N1 Ta1 in No. 189, Al hopping between interstitial positions by RPBE on r²SCAN geometries (remark: not checked against measurements; may not be converged with the cell's size; a lower path may be missing) -> solution energy at the highest saddle (against bulk Al) 9.61 eV
H interstitial near the amorphous Al₂O₃/bixbyite In₂O₃(001) interface, 1.2 Å inside a-Al₂O₃ from interface 1, coordinated by 1 O (q = +1) or 2 In (q = -1) by DFT (r2SCAN) (remark: one site in one model; a metastable level in HSE06; its depth differs with its charge; the same calculation in HSE06 missed its lab check) -> transition level above valence band of bixbyite In2O3 (0/-1) 1.07 eV
alpha-quartz SiO₂, Li interstitial neighboring a Zr atom occupying a Si lattice site, total magnetic moment 0 μB for q = +1 and 1 μB for q = 0 by hybrid DFT (HSE06) (remark: such values missed their lab check) -> emission width at 0 K (hole capture at charge 0) 0.61 eV
pristine anatase TiO₂(101), ordered monolayer of C6H6O (R-OH → RO* + H*, R = phenyl, H* on a surface anion), grafting density 3.45 molecules/nm², 2 per simulation cell by r²SCAN+rVV10 on rev-vdW-DF2 geometries (remark: this kind of calculation missed its lab check; such changes were mostly too negative) -> change in work function on coating (the step in the vacuum level, with no band bending) -1.08 eV